First-principles data

compound; system; method; remark; result
homogeneous gas-phase protolytic reaction between Sn(CH₃)I₃ and HI producing SnI₄ and CH₄; -; PBE0-D3(BJ)//ωB97X-D3(BJ); -; enthalpy of reaction at 298 K -105.1 kJ/mol
CH3COOH adsorbed on bare Nb(110); coverage 0.81 per nm², intact; vdW-DF2; at best metastable, as a reacted form is lower in r2SCAN+rVV10; shortest C-Nb bond length between adsorbate and surface 2.28 Å